Computed values

We ran r²SCAN with spin–orbit coupling on electrons in AgCuIn2S4 (I-42m) (remark: The undoped crystal's own electrons and holes change the coefficient by 10 μV/K or more up to 10¹⁸ per cm³ at 600 K and up to 10¹⁹ at 900 K, and the second set's often at heavier doping and lower temperature too. Those values hang on the gap, and on giving electrons and holes the same relaxation time. r2SCAN usually makes a gap too narrow. HSE06 gives these bands a gap of 1.09 eV) and found that its thermoelectric power (TEP) at 300 K with doping of 1e+18 per cubic centimetre is -200 μV/K, its thermoelectric power (TEP) at 300 K with doping of 1e+19 per cubic centimetre is -72 μV/K and its thermoelectric power (TEP) at 300 K with doping of 1e+20 per cubic centimetre is -26 μV/K. When mobile holes (h⁺) in AgCdInSe3 (#8) is calculated with r²SCAN with spin–orbit coupling (remark: The undoped crystal's own electrons and holes change the coefficient by 10 μV/K or more up to 10¹⁸ per cm³ at 300 K, up to 10¹⁹ at 600 K and up to 10²⁰ at 900 K, and the second set's often at heavier doping and lower temperature too. Those values, of which some even have their sign reversed, hang on the gap, and on giving electrons and holes the same relaxation time. r2SCAN usually makes a gap too narrow. HSE06 gives these bands a gap of 0.71 eV), the thermoelectric power (TEP) at 300 K with doping of 1e+18 per cubic centimetre is 473 μV/K, the thermoelectric power (TEP) at 300 K with doping of 1e+19 per cubic centimetre is 351 μV/K, the thermoelectric power (TEP) at 300 K with doping of 1e+20 per cubic centimetre is 160 μV/K and the thermoelectric power (TEP) at 300 K with doping of 1e+21 per cubic centimetre is 27 μV/K.